Calculated properties

PBE0-D3(BJ)/SMD//B3LYP-D4 run on aqueous cleavage of the Ga-O bond of Ga(OH)2(H2O)-OIn(OH)2(H2O) (a cluster model of an oxide of In, Ga, Zn or Sn, such as IGZO or ITO) by H2O2 (keeping its O-O bond), 3 further explicit waters, etchant at 1 mol/L, a path on which the metal first binds the new group (remark: this method missed its lab check; the metal has fewer neighbors than in many solids, so may react far more easily than its film; the metal may hold too few waters; ωB97M-V's barriers on metals are below measured ones; forms with a further bridge, which can be much lower, were left out) finished: overall free-energy barrier ΔG‡ (25 °C, largest climb from the reactants or any earlier minimum) = 44.8 kJ mol⁻¹, log10 of the Eyring rate constant per bond (s⁻¹) at 25 °C and 1 M etchant = 4.9
r2SCAN meta-GGA run on orthorhombic NiSi (Pnma, No. 62), Pd diffusion by exchange with a vacancy, on Si's site, paired with a vacancy of Si, axes b < a < c, rich limits set by the pure elements or spontaneous vacancies, ignoring other compounds (remark: this method missed its lab check; may not be converged with the cell's size; an upper bound; diffusion in real samples may be far faster) finished: activation energy of diffusion with equilibrium vacancies, Ni-rich = 1.99 eV, activation energy of diffusion with equilibrium vacancies, Si-rich = 2.93 eV
r2SCAN-D4//ωB97X-D3(BJ) run on the gas-phase ion-pair formation e⁻ + IrH(CO)3 → IrH(CO)2⁻ + CO⁺ + e⁻ (remark: not checked against measurements) finished: thermochemical threshold Eth(0 K) = 14.16 eV
r2SCAN+rVV10 run on α-PbO₂-type TiO₂ supercell of 16 formula units with 1 Ti replaced by Y and another 1 by Ta, lowest arrangement found, stress-free (remark: this method missed its lab check; the rutile cell can't hold a distortion that may lower it; these methods wrongly put other TiO2 phases below rutile; the α-PbO2-type cell's phonons weren't tested) finished: total energy referenced to the rutile polymorph = -51.8 meV per formula unit
HSE06 hybrid DFT run on tetragonal GeSi₃ (P-4m2, No. 115), interstitial N atom, an ordered alloy (remark: a lower state may be missing; this method missed its lab check) finished: q_max (stable charge states) = 1 e, lowest stable net charge = -1 e
r2SCAN+rVV10//PBE0-D3(BJ) run on gas-phase reaction WOF2 → WF2 + O (remark: not checked against measurements; spin-orbit coupling is treated only roughly; a ground state's spin is unsure) finished: enthalpy of reaction at 298 K = 782.7 kJ mol⁻¹
transition-state theory on RPBE//r2SCAN+rVV10 run on Si(110) with H termination away from the reaction site, reaction SiH2Cl2(g) → SiHCl2* + H* (dissociative adsorption) at two top atoms that surface each other across a trough (bare Si and bare Si), 1.25 nm² cell (remark: r2SCAN+rVV10 missed its lab check on barriers; a barrierless path may exist) finished: log10 of the reaction rate per free site in s⁻¹ from the gas at 1 Torr and 400 °C = -1.7, log10 of the reaction rate per free site in s⁻¹ from the gas at 1 Torr and 600 °C = -0.8, log10 of the reaction rate per free site in s⁻¹ from the gas at 1 Torr and 800 °C = -0.2, log10 of the reaction rate per free site in s⁻¹ from the gas at 1 Torr and 1000 °C = 0.2
r2SCAN with semicore states run on amorphous oxide with a metal composition of In:Ga:Zn = 3:1:1, O atom (bonded to 2 In, 1 Ga and 1 Zn at 1.94 to 2.23 Å), defect-free, quenched sample 3 (remark: such values missed their lab check; a learned potential made the glass) finished: C_Q (e²qQ/h) of ¹⁷O = 1.63 MHz
harmonic transition-state theory on RPBE//rev-vdW-DF2 run on the reaction HCOOH* → CHOH* + O* on Ru(10-11) finished: log10 of the forward rate constant in s⁻¹ at 200 °C = 8.9, log10 of the forward rate constant in s⁻¹ at 300 °C = 9.8, log10 of the forward rate constant in s⁻¹ at 400 °C = 10.4, log10(k_rev/s⁻¹) at 300 °C, per site at unit coverages = 2.5, log10 γ at 300 °C, γ = reaction probability per gas-surface collision = -8.4
r2SCAN+rVV10//rev-vdW-DF2 run on adlayer of MoCp on Mo/Si-terminated tetragonal MoSi2(110), 1.61 nm² cell (remark: not checked against measurements; at best metastable in rev-vdW-DF2; a forced packing, past saturation) finished: E_form per adsorbate (mean, 5.6 nm⁻², reference states Mo(s), CH₄(g), H₂(g)) = 6.79 eV
CCSD(T)//ωB97X-D3(BJ) run on gaseous TiH2Cl, name: chlorodihydridotitanium (remark: not checked against measurements) finished: first vertical ionization energy = 8.95 eV, adiabatic ionization potential with rearrangement of the cation = 7.60 eV, VEA = 1.19 eV, adiabatic electron affinity EA_ad = 1.46 eV, VDE of the anion = 1.77 eV
RPBE-D3//r2SCAN+rVV10 run on AsH₃ on α-quartz SiO₂(0001) with 9.7 geminal silanols per nm², coverage 0.70 per nm², intact (remark: the same calculation in r2SCAN+rVV10 missed its lab check) finished: adsorption energy, defined as E(adsorbate/surface) − E(surface) − E(free adsorbate) = -0.20 eV
PBEsol on r2SCAN geometries run on TiN(001)/a-ZrO₂/TiN(001) stack with 5.2 extra O atoms per nm², mean line of the regular O atoms 3 to 5.5 Å from the metal in the amorphous ZrO2 in a stack (remark: one small model of the interface) finished: std. dev. over atoms of the initial-state O 1s BE shift = 0.21 eV
harmonic transition-state theory on r2SCAN+rVV10//rev-vdW-DF2 run on loss of one H atom from adsorbed COOH to the Co/Si-terminated CoSi₂(110) surface, leaving CO₂* and H* (remark: the same calculation in rev-vdW-DF2 missed its lab check on barriers) finished: log10 of the forward rate constant in s⁻¹ at 200 °C = 3.9, log10 of the forward rate constant in s⁻¹ at 300 °C = 5.5, log10 of the forward rate constant in s⁻¹ at 400 °C = 6.7, log10(k_rev/s⁻¹) at 300 °C, per site at unit coverages = 2.6
rev-vdW-DF2 run on the reaction CH3CH(CH3)O* → CH3C(CH3)O* + H* on Ni(111) finished: C-H separation at the saddle point for the dissociating bond = 1.56 Å, ν‡ (magnitude of the imaginary frequency, fixed slab) = 892 cm⁻¹, net QTAIM charge on the adsorbate in the transition state = -0.48 e, zero-point energy contribution to the forward activation barrier = -0.20 eV
r2SCAN meta-GGA run on a-In-Ga-O (cation ratio In:Ga = 1:5), O atom (neighbours Ga at 1.84 Å (which has 4 O), Ga at 1.93 Å (6 O), Ga at 1.93 Å (5 O); 3.26 Å from the defect) at an O vacancy (charge 0; the missing O was bonded to 1 In and 3 Ga; nearest metals Ga at 1.3 Å, In at 2.2 Å, Ga at 2.4 Å, Ga at 3.0 Å and In at 3.5 Å) (remark: such values missed their lab check; a learned potential made the glass; the sign means little, as η is near 1) finished: C_Q (e²qQ/h) of ¹⁷O = -4.41 MHz, EFG tensor asymmetry = 0.94
r2SCAN+rVV10 run on w-Al₀.₇₅Sc₀.₂₅N:Y with Y at 16.7% of cation sites, (0001) film at -2% biaxial strain, one quasi-random Al28Sc12Y8N48 cell finished: effective coordination number around Al = 3.9, mean bond length around Al = 1.904 Å, effective coordination number around Y = 4.0, mean bond length around Y = 2.201 Å, effective coordination number around Sc = 4.0, mean bond length around Sc = 2.081 Å
HSE06 hybrid DFT run on monoclinic HfO₂, Ag diffusing interstitially, path: the lowest for long-range travel, charge +1 (remark: a rival form or path lies close; not checked against measurements) finished: volume of migration, defined as +∂Em/∂p = 6.3 Å^3, strain derivative of the migration barrier for biaxial strain in the (001) plane (tensile positive) = -129 meV/%, dE_m/dε (uniaxial stress ∥ [100], tensile ε > 0) = -37 meV/%
ωB97M-V//ωB97X-D3(BJ) run on H⁺ elimination from MgHCl⁺ in vacuum to yield MgCl (remark: not checked against measurements) finished: dissociation energy at 0 K = 6.04 eV
RPBE run on a single Pt adatom at a B step (with a triangular microfacet) of Pt(111) (remark: the program warned about an electronic state) finished: adatom energy at the step bottom relative to the terrace = -0.665 eV
HSE06 on r2SCAN+rVV10 geometries run on non-polar Pbcn phase of Hf₀.₅Zr₀.₅O₂ with 12.5% of the cations replaced by Ga and 12.5% by Nb, stress-free, one quasi-random Hf12Zr12Ga4Nb4O64 cell (remark: not checked against measurements) finished: highest occupied energy level vs. that of the polar Pca2_1 polymorph, aligned on the anions = -0.25 eV, ΔEC relative to the polar Pca21 phase (aligned at the anions) = 0.03 eV
r2SCAN on r2SCAN+rVV10 geometries run on bare RuAl(110) surface, F atom (bonded to Si, and to Ru of the surface) of intact adsorbed SiF4, coverage 1.00 per nm² (remark: partly dissociated, with a bond stretched by over 18%; at best metastable, as a reacted form is lower) finished: Bader atomic charge q(F) in the electronic ground state = -0.82 e, Bader charge on F in the core-hole state, including the charge of the hole = -0.07 e, ΔN_Bader of the adsorbate (core-hole state minus ground state, overestimates charge transfer) = 0.51
r2SCAN meta-GGA run on a-In-Ga-O (cation ratio In:Ga = 1:2), O atom (bonded to 2 In and 1 Ga; 3.23 Å from the defect) at an O vacancy (charge 0; the missing O was bonded to 4 In; nearest metals In at 1.9 Å, In at 2.1 Å, In at 2.2 Å, Ga at 3.3 Å and In at 3.6 Å) (remark: such values missed their lab check; a learned potential made the glass) finished: C_Q (e²qQ/h) of ¹⁷O = 5.09 MHz, EFG tensor asymmetry = 0.49
LAK on r2SCAN geometries run on amorphous oxide with a metal composition of In:Ga:Zn = 5:1:6, O atom (bonded to 2 In and 2 Zn; 3.51 Å from the defect) at an O vacancy (charge +2; the missing O was bonded to 1 In and 3 Zn; nearest metals Zn at 2.0 Å, In at 2.3 Å, Zn at 2.4 Å, Zn at 2.5 Å and In at 3.6 Å) (remark: such values missed their lab check; a learned potential made the glass) finished: C_Q (e²qQ/h) of ¹⁷O = 1.72 MHz
PBEsol on r2SCAN+rVV10 geometries run on a free-standing (101) film of 8 cation layers cut from polar orthorhombic (Pca21) ZrO2, polar axis c, with 1 × (NH2⁻ added on the positive face and H⁺ added on the negative face) per 37 Å² cell (remark: not checked against measurements; sensitive to the arrangement of H) finished: difference in vacuum energy level, positively poled face minus negatively poled face = 0.13 eV
r2SCAN on r2SCAN+rVV10 geometries run on bare NiAl(110) surface, surface Ni atom (bonded to 6 Al and 4 Ni, and to Si of the adsorbate; 0.1 Å below the adsorbate-free surface's top heavy atom; one of 2 alike) beside intact adsorbed SiF2, coverage 1.08 per nm² finished: Bader atomic charge q(Ni) in the electronic ground state = -1.65 e, Bader charge on Ni in the core-hole state, including the charge of the hole = -0.87 e
rev-vdW-DF2 on r2SCAN+rVV10 geometries run on one Bi atom on free-standing monolayer 1H-MoSe2 with one Se vacancy in the upper face (remark: the same calculation in r2SCAN+rVV10 missed its lab check) finished: maximum binding energy over all sites, relative to the free atom (positive = bound) = 3.29 eV, energy of the lowest-energy site referenced to the adatom on the pristine sheet = -2.89 eV
rev-vdW-DF2 run on interstitial oxygen impurity just beneath the (111) face of palladium, 1.7 O atoms/nm², most stable site up to 2.15 Å deep finished: lowest of three vibrational eigenfrequencies with only the O atom free to move = 417 cm⁻¹, intermediate frequency among the three frozen-host vibrational modes of the oxygen atom = 418 cm⁻¹, highest of the three vibrational frequencies of O (host atoms fixed) = 473 cm⁻¹
PBEsol on r2SCAN+rVV10 geometries run on the 180° domain wall on (21-30) in wurtzite Al0.083Ga0.917N, an IDB* with a kink every 2½ cells, whose step moves those kinks, one random arrangement of 216 sites (remark: not checked against measurements) finished: γDW = 358 mJ/m²
r2SCAN+rVV10 run on Sc_Al + V_N complex at the (11-20)-plane 180° domain wall in wurtzite AlN, the armchair inversion boundary, charge +1, defect at (0.333, 0.667, 0) and (0.333, 0.667, -0.5) of the non-polar parent's cell, one defect per 107 Å² of wall (remark: not checked against measurements; uncorrected for its images' field, which can attract the wall) finished: defect–wall interaction energy, with attraction counted as positive = 0.169 eV, absolute energy difference between the two domains = 0.223 eV
r2SCAN meta-GGA run on Ga₂O₃ (amorphous), Ga atom (bonded to 4 O and 1 H; to 5 O without the defect; 1.78 Å from the defect) at an O vacancy holding one H (charge -1; as H on metal; the missing O was bonded to 3 Ga; nearest metals Ga at 1.8 Å, Ga at 1.9 Å, Ga at 2.4 Å, Ga at 3.3 Å and Ga at 3.6 Å) (remark: such values missed their lab check; a learned potential made the glass; metals trap two of the electrons, and in HSE06 such forms are almost never as stable as charge +1) finished: ⁷¹Ga quadrupolar coupling constant C_Q = 10.5 MHz, EFG tensor asymmetry = 0.55
DFT (PBEsol) run on Ta2Si (I4/mcm), interstitial Cl (remark: not checked against measurements) finished: relative formation energy of Cl (most stable site = 0) under extreme Ta-rich conditions, at which a native defect forms at no energy cost = 3.67 eV, relative formation energy of Cl (most stable site = 0) under extreme Si-rich conditions, at which a native defect forms at no energy cost = 2.52 eV, formation energy above that of the most favorable Cl site, for chemical potentials at the middle of their allowed range = 1.74 eV